harmonic transition-state theory on r2SCAN+rVV10//rev-vdW-DF2 gives scission of surface-bound CH₂CHCH₂ into surface-bound CH₂CH and CH₂ on the Co/Si termination of CoSi(100) (remark: the same calculation in rev-vdW-DF2 missed its lab check on barriers; the barrier may be too low, as DFT didn't follow the whole path; the slab's lower magnetic state isn't used) a log10 of the forward rate constant in s⁻¹ (200 °C) of 1.4, a log10 of the forward rate constant in s⁻¹ (300 °C) of 3.5, a log10 of the forward rate constant in s⁻¹ (400 °C) of 4.9 and a log10 of the backward rate constant in s⁻¹ (300 °C, per site at unit coverages) of 6.3. harmonic transition-state theory on optB88-vdW//rev-vdW-DF2 predicts that the reaction CH2NC(CH3)NC* + O* → CHNC(CH3)NC* + OH* on Co(0001) (remark: the same calculation in rev-vdW-DF2 missed its lab check on barriers) has a log10 of the forward rate constant in s⁻¹ (200 °C, per site at unit coverages) of 2.8, a log10 of the forward rate constant in s⁻¹ (300 °C, per site at unit coverages) of 4.7, a log10 of the forward rate constant in s⁻¹ (400 °C, per site at unit coverages) of 6.0 and a log10 of the backward rate constant in s⁻¹ (300 °C, per site at unit coverages) of 5.0. harmonic transition-state theory on RPBE//rev-vdW-DF2 gives the dissociation step *MoO(OH)Cl₂ → *MoOCl₂ + *OH on the (321) facet of Mo (remark: further bonds break past the saddle) a log10 of the forward rate constant in s⁻¹ (200 °C) of 8.7, a log10 of the forward rate constant in s⁻¹ (300 °C) of 9.4, a log10 of the forward rate constant in s⁻¹ (400 °C) of 10.0 and a log10 of the backward rate constant in s⁻¹ (300 °C, per site at unit coverages) of 4.8. harmonic transition-state theory on r2SCAN+rVV10//rev-vdW-DF2 gives ScCl* + H* → Sc* + HCl* on Al₃Sc(111) (mixed Al/Sc termination) (remark: the same calculation in rev-vdW-DF2 missed its lab check on barriers; no saddle, and the path may rise further) a log10 of the forward rate constant in s⁻¹ (200 °C, per site at unit coverages) of -19.0, a log10 of the forward rate constant in s⁻¹ (300 °C, per site at unit coverages) of -13.1, a log10 of the forward rate constant in s⁻¹ (400 °C, per site at unit coverages) of -9.0 and a log10 of the backward rate constant in s⁻¹ (300 °C, per site at unit coverages) of 11.5. harmonic transition-state theory on rev-vdW-DF2 gives the loss of one H atom from adsorbed CH₃C(C)O to the Ru(10-15) surface, leaving CH₂C(C)O* and H* (remark: this method missed its lab check on barriers) a log10 of the forward rate constant in s⁻¹ (200 °C) of 10.3, a log10 of the forward rate constant in s⁻¹ (300 °C) of 10.7, a log10 of the forward rate constant in s⁻¹ (400 °C) of 10.9 and a log10 of the backward rate constant in s⁻¹ (300 °C, per site at unit coverages) of 7.0. harmonic transition-state theory on rev-vdW-DF2 gives F atom transfer from adsorbed SiF₄ to the Si-terminated C54-TiSi₂(111) surface, leaving SiF₃* (remark: this method missed its lab check on barriers; DFT didn't follow the whole path) a log10 of the forward rate constant in s⁻¹ (200 °C) of 3.5, a log10 of the forward rate constant in s⁻¹ (300 °C) of 4.9, a log10 of the forward rate constant in s⁻¹ (400 °C) of 5.9, a log10 of the backward rate constant in s⁻¹ (300 °C, per site at unit coverages) of 3.6 and a log10 of the reaction probability per collision from the gas (300 °C) of -8.5. harmonic transition-state theory on rev-vdW-DF2 gives the dissociation step *CCCH₂CH(O)CC → *CCCH₂CHO + *C2 on the (110) facet of W (remark: this method missed its lab check on barriers; the barrier may be too low, as DFT didn't follow the whole path) a log10 of the forward rate constant in s⁻¹ (200 °C) of 6.8, a log10 of the forward rate constant in s⁻¹ (300 °C) of 8.0, a log10 of the forward rate constant in s⁻¹ (400 °C) of 8.9 and a log10 of the backward rate constant in s⁻¹ (300 °C, per site at unit coverages) of 4.7. harmonic transition-state theory on rev-vdW-DF2 predicts that the reaction Al(CH3CH(CH2)CH3)3Cl* → Al(CH3CH(CH2)CH3)3* + Cl* on Al/Rh-terminated RhAl(110) (remark: this method missed its lab check on barriers; the barrier may be too low, as DFT didn't follow the whole path) has a log10 of the forward rate constant in s⁻¹ (200 °C) of 8.6, a log10 of the forward rate constant in s⁻¹ (300 °C) of 9.4, a log10 of the forward rate constant in s⁻¹ (400 °C) of 10.0 and a log10 of the backward rate constant in s⁻¹ (300 °C, per site at unit coverages) of 6.0. harmonic transition-state theory on r2SCAN+rVV10//rev-vdW-DF2 gives the reaction AlH(N(CH3)3)* → Al(N(CH3)3)* + H* on Al-terminated RuAl(100) (remark: the same calculation in rev-vdW-DF2 missed its lab check on barriers) a log10 of the forward rate constant in s⁻¹ (200 °C) of 1.6, a log10 of the forward rate constant in s⁻¹ (300 °C) of 3.7, a log10 of the forward rate constant in s⁻¹ (400 °C) of 5.2 and a log10 of the backward rate constant in s⁻¹ (300 °C, per site at unit coverages) of 9.8. harmonic transition-state theory on r2SCAN+rVV10//rev-vdW-DF2 predicts that the reaction Rh(hfac)* → Rh(CF3C(O)CC(CF3)O)* + H* on Rh(111) (hfac: hexafluoroacetylacetonate) (remark: the same calculation in rev-vdW-DF2 missed its lab check on barriers; the slab's lower magnetic state isn't used) has a log10 of the forward rate constant in s⁻¹ (200 °C) of 3.2, a log10 of the forward rate constant in s⁻¹ (300 °C) of 4.9, a log10 of the forward rate constant in s⁻¹ (400 °C) of 6.2 and a log10 of the backward rate constant in s⁻¹ (300 °C, per site at unit coverages) of 2.4. harmonic transition-state theory on RPBE//rev-vdW-DF2 gives CH₂NC_ad → CHNC_ad + H_ad on IrSi (011) (Si-terminated, axes b < a < c) a log10 of the forward rate constant in s⁻¹ (200 °C) of 2.1, a log10 of the forward rate constant in s⁻¹ (300 °C) of 3.9, a log10 of the forward rate constant in s⁻¹ (400 °C) of 5.3 and a log10 of the backward rate constant in s⁻¹ (300 °C, per site at unit coverages) of 8.4. harmonic transition-state theory on RPBE//rev-vdW-DF2 gives the reaction Ta(N(CH3)2)3* → Ta(N(CH3)2)2* + N(CH3)2* on N-terminated ε-TaN(10-11) a log10 of the forward rate constant in s⁻¹ (200 °C) of 7.7, a log10 of the forward rate constant in s⁻¹ (300 °C) of 8.6, a log10 of the forward rate constant in s⁻¹ (400 °C) of 9.2 and a log10 of the backward rate constant in s⁻¹ (300 °C, per site at unit coverages) of 1.3. harmonic transition-state theory on optB88-vdW//rev-vdW-DF2 predicts that the reaction Ti(NH2)CpCl2* → Ti(NH2)CpCl* + Cl* on N/Ti-terminated TiN(100) (remark: the same calculation in rev-vdW-DF2 missed its lab check on barriers) has a log10 of the forward rate constant in s⁻¹ (200 °C) of 11.2, a log10 of the forward rate constant in s⁻¹ (300 °C) of 11.5, a log10 of the forward rate constant in s⁻¹ (400 °C) of 11.6 and a log10 of the backward rate constant in s⁻¹ (300 °C, per site at unit coverages) of 8.6. harmonic transition-state theory on r2SCAN+rVV10//rev-vdW-DF2 gives the reaction C2H5* → CH3* + CH2* on Cu(111) (remark: the same calculation in rev-vdW-DF2 missed its lab check on barriers) a log10 of the forward rate constant in s⁻¹ (200 °C) of -2.6, a log10 of the forward rate constant in s⁻¹ (300 °C) of 0.1, a log10 of the forward rate constant in s⁻¹ (400 °C) of 2.0 and a log10 of the backward rate constant in s⁻¹ (300 °C, per site at unit coverages) of 5.9. harmonic transition-state theory on RPBE//rev-vdW-DF2 predicts that *Al(C₂H₅)Br₂ → *AlBr₂ + *C₂H₅ on the Al-terminated (110) facet of Al₃Ti has a log10 of the forward rate constant in s⁻¹ (200 °C) of 7.9, a log10 of the forward rate constant in s⁻¹ (300 °C) of 8.7, a log10 of the forward rate constant in s⁻¹ (400 °C) of 9.2, a log10 of the backward rate constant in s⁻¹ (300 °C, per site at unit coverages) of 9.4 and a log10 of the reaction probability per collision from the gas (300 °C) of -1.5. harmonic transition-state theory on RPBE//rev-vdW-DF2 predicts that the reaction SiH4* → SiH3* + H* on Ni-terminated δ-Ni2Si(100) (axes b < a < c) precovered with 1.9 (EtCp) per nm² (1.57 nm² cell) (remark: it may split as it lands) has a log10 of the forward rate constant in s⁻¹ (200 °C) of 8.8, a log10 of the forward rate constant in s⁻¹ (300 °C) of 9.6 and a log10 of the forward rate constant in s⁻¹ (400 °C) of 10.2. harmonic transition-state theory on optB88-vdW//rev-vdW-DF2 predicts that MoO₂(NH₃)Br₂* decomposition to MoO₂(NH₃)Br* + Br* over Mo/N-terminated β-Mo₂N(001) (remark: the same calculation in rev-vdW-DF2 missed its lab check on barriers; further bonds break past the saddle) has a log10 of the forward rate constant in s⁻¹ (200 °C) of 8.3, a log10 of the forward rate constant in s⁻¹ (300 °C) of 9.2, a log10 of the forward rate constant in s⁻¹ (400 °C) of 9.8 and a log10 of the backward rate constant in s⁻¹ (300 °C, per site at unit coverages) of 8.4. harmonic transition-state theory on r2SCAN+rVV10//rev-vdW-DF2 predicts that the reaction CH3OH* → CH2OH* + H* on Si-terminated tetragonal MoSi2(112) (remark: the same calculation in rev-vdW-DF2 missed its lab check on barriers) has a log10 of the forward rate constant in s⁻¹ (200 °C) of -4.7, a log10 of the forward rate constant in s⁻¹ (300 °C) of -1.6, a log10 of the forward rate constant in s⁻¹ (400 °C) of 0.5, a log10 of the backward rate constant in s⁻¹ (300 °C, per site at unit coverages) of -5.9 and a log10 of the reaction probability per collision from the gas (300 °C) of -11.1. harmonic transition-state theory on r2SCAN+rVV10//rev-vdW-DF2 predicts that scission of surface-bound CHNH₂ into surface-bound NH₂ and CH on the Al/Ir termination of IrAl(110) (remark: the same calculation in rev-vdW-DF2 missed its lab check on barriers) has a log10 of the forward rate constant in s⁻¹ (200 °C) of 0.9, a log10 of the forward rate constant in s⁻¹ (300 °C) of 3.1, a log10 of the forward rate constant in s⁻¹ (400 °C) of 4.6 and a log10 of the backward rate constant in s⁻¹ (300 °C, per site at unit coverages) of 4.3. harmonic transition-state theory on optB88-vdW//rev-vdW-DF2 predicts that the surface reaction NH₂CH₂CH₂NH₂_ads → NH₂CH₂CH₂NH_ads + H_ads on NiAl(110), Al/Ni termination (remark: the same calculation in rev-vdW-DF2 missed its lab check on barriers) has a log10 of the forward rate constant in s⁻¹ (200 °C) of 5.8, a log10 of the forward rate constant in s⁻¹ (300 °C) of 7.0, a log10 of the forward rate constant in s⁻¹ (400 °C) of 7.9, a log10 of the backward rate constant in s⁻¹ (300 °C, per site at unit coverages) of 6.0 and a log10 of the reaction probability per collision from the gas (300 °C) of 0.0. harmonic transition-state theory on optB88-vdW//rev-vdW-DF2 gives the reaction CCCHCC* → CHCC* + C2* on Sc/Si-terminated ScSi(010) (axes c < a < b) (remark: the same calculation in rev-vdW-DF2 missed its lab check on barriers) a log10 of the forward rate constant in s⁻¹ (200 °C) of 1.0, a log10 of the forward rate constant in s⁻¹ (300 °C) of 3.1 and a log10 of the forward rate constant in s⁻¹ (400 °C) of 4.6. harmonic transition-state theory on RPBE//rev-vdW-DF2 predicts that AlH(acac)(ads) → AlH(ads) + acac(ads) on Ni(111) (acac: acetylacetonate) (remark: only an estimate, as no saddle converged; further bonds break past the saddle) has a log10 of the forward rate constant in s⁻¹ (200 °C) of -21.2, a log10 of the forward rate constant in s⁻¹ (300 °C) of -15.4, a log10 of the forward rate constant in s⁻¹ (400 °C) of -11.4 and a log10 of the backward rate constant in s⁻¹ (300 °C, per site at unit coverages) of 5.8. harmonic transition-state theory on optB88-vdW//rev-vdW-DF2 gives the reaction Si2* → 2 Si* on Si-terminated tetragonal WSi2(112) (remark: the same calculation in rev-vdW-DF2 missed its lab check on barriers; the surface itself rearranges; the saddle has no imaginary mode on a rigid slab) a log10 of the forward rate constant in s⁻¹ (200 °C) of 9.7, a log10 of the forward rate constant in s⁻¹ (300 °C) of 10.3 and a log10 of the forward rate constant in s⁻¹ (400 °C) of 10.7. harmonic transition-state theory on RPBE//rev-vdW-DF2 gives AlH(CH₃)₂Cl(a) → AlH(CH₃)Cl(a) + CH₃(a), θ-CuAl₂(001), Al termination (remark: an adsorbate has partly split) a log10 of the forward rate constant in s⁻¹ (200 °C) of 6.5, a log10 of the forward rate constant in s⁻¹ (300 °C) of 7.4 and a log10 of the forward rate constant in s⁻¹ (400 °C) of 8.0. harmonic transition-state theory on rev-vdW-DF2 gives the surface reaction CH₃C(CH₃)O* → CH₃CCH₃* + O* on the Al-terminated γ-TiAl(110) surface (remark: this method missed its lab check on barriers) a log10 of the forward rate constant in s⁻¹ (200 °C) of 11.6, a log10 of the forward rate constant in s⁻¹ (300 °C) of 12.0, a log10 of the forward rate constant in s⁻¹ (400 °C) of 12.2 and a log10 of the reaction probability per collision from the gas (300 °C) of 0.0. harmonic transition-state theory on r2SCAN+rVV10//rev-vdW-DF2 gives the dissociation of adsorbed CH₃CCH into adsorbed CH₂CCH and adsorbed H on the Ru/Si-terminated (110) surface of CsCl-type RuSi (remark: the same calculation in rev-vdW-DF2 missed its lab check on barriers) a log10 of the forward rate constant in s⁻¹ (200 °C) of 6.4, a log10 of the forward rate constant in s⁻¹ (300 °C) of 7.4, a log10 of the forward rate constant in s⁻¹ (400 °C) of 8.1, a log10 of the backward rate constant in s⁻¹ (300 °C, per site at unit coverages) of 10.3 and a log10 of the reaction probability per collision from the gas (300 °C) of 0.0. harmonic transition-state theory on optB88-vdW//rev-vdW-DF2 gives the surface step SiCl* + H* → HCl* + Si* over Ni/Si-terminated NiSi(111) (remark: the same calculation in rev-vdW-DF2 missed its lab check on barriers) a log10 of the forward rate constant in s⁻¹ (200 °C, per site at unit coverages) of -5.1, a log10 of the forward rate constant in s⁻¹ (300 °C, per site at unit coverages) of -1.9, a log10 of the forward rate constant in s⁻¹ (400 °C, per site at unit coverages) of 0.3 and a log10 of the backward rate constant in s⁻¹ (300 °C, per site at unit coverages) of 10.4. harmonic transition-state theory on RPBE//rev-vdW-DF2 predicts that the surface reaction CCHCHCHC_ads → CCHCHCC_ads + H_ads on CoAl(110), Al/Co termination has a log10 of the forward rate constant in s⁻¹ (200 °C) of -7.3, a log10 of the forward rate constant in s⁻¹ (300 °C) of -3.7, a log10 of the forward rate constant in s⁻¹ (400 °C) of -1.2 and a log10 of the backward rate constant in s⁻¹ (300 °C, per site at unit coverages) of -0.7. harmonic transition-state theory on RPBE//rev-vdW-DF2 gives the reaction H2O* → OH* + H* on Si-terminated NbSi2(10-12) (remark: a lower path, on which other bonds change too, may exist) a log10 of the forward rate constant in s⁻¹ (200 °C) of 4.9, a log10 of the forward rate constant in s⁻¹ (300 °C) of 6.0, a log10 of the forward rate constant in s⁻¹ (400 °C) of 6.9, a log10 of the backward rate constant in s⁻¹ (300 °C, per site at unit coverages) of -2.4 and a log10 of the reaction probability per collision from the gas (300 °C) of -8.5. harmonic transition-state theory on r2SCAN+rVV10//rev-vdW-DF2 gives the reaction Ir(hfac)(CO)* → Ir(hfac)* + CO* on Ir(211) (hfac: hexafluoroacetylacetonate) (remark: the same calculation in rev-vdW-DF2 missed its lab check on barriers) a log10 of the forward rate constant in s⁻¹ (200 °C) of 10.7, a log10 of the forward rate constant in s⁻¹ (300 °C) of 11.2, a log10 of the forward rate constant in s⁻¹ (400 °C) of 11.6 and a log10 of the backward rate constant in s⁻¹ (300 °C, per site at unit coverages) of 6.9. harmonic transition-state theory on RPBE//rev-vdW-DF2 gives the reaction CN* → C* + N* on Si-terminated ZrSi2(021) (axes c < a < b) a log10 of the forward rate constant in s⁻¹ (200 °C) of -5.9, a log10 of the forward rate constant in s⁻¹ (300 °C) of -2.7, a log10 of the forward rate constant in s⁻¹ (400 °C) of -0.4 and a log10 of the backward rate constant in s⁻¹ (300 °C, per site at unit coverages) of -7.7. harmonic transition-state theory on rev-vdW-DF2 gives surface decomposition of CH₃NCH₂* to CH₃NCH* + H* on the Al termination of Al₃Ta(110) (remark: this method missed its lab check on barriers) a log10 of the forward rate constant in s⁻¹ (200 °C) of 3.5, a log10 of the forward rate constant in s⁻¹ (300 °C) of 5.3, a log10 of the forward rate constant in s⁻¹ (400 °C) of 6.5 and a log10 of the reaction probability per collision from the gas (300 °C) of -0.1.